Q: What does DFT-LDA give for chromium dichloride [No. 36] (remark: not the ground state)?
A: The magnetic moment per atom is 1.33 μB per atom.

Task: estimate the DFT (PBEsol) result for IrNi<sub>4</sub> [No. 139].
Answer: magnetic moment per atom 0.35 μB per atom

Q: What does WC give for Mn<sub>5</sub>FeCo<sub>4</sub> [No. 123]?
A: The magnetic moment per atom is 1.88 μB per atom.

Q: What does DFT (PBEsol) give for Ta<sub>2</sub>Cr<sub>2</sub>AlC<sub>3</sub> [No. 194]?
A: The magnetic moment per atom is 0.19 μB per atom.

Task: estimate the DFT (PBEsol) result for SmPd3B [Pm-3m].
Answer: magnetic moment per atom 1.11 μB per atom

Q: What does DFT (PBEsol) give for CrOs<sub>3</sub>Al<sub>2</sub> [No. 65]?
A: The magnetic moment per atom is 0.12 μB per atom.

Task: estimate the hybrid DFT (HSE06) result for ordered NbW<sub>0.5</sub>Mo<sub>0.5</sub>O<sub>4</sub> [No. 65].
Answer: magnetic moment per atom 0.16 μB per atom

Task: estimate the vdW-DF-C09 result for VSn<sub>2</sub>Se<sub>6</sub> [No. 12] (under uniaxial strain of +1% in the [010] direction).
Answer: magnetic moment per atom 0.13 μB per atom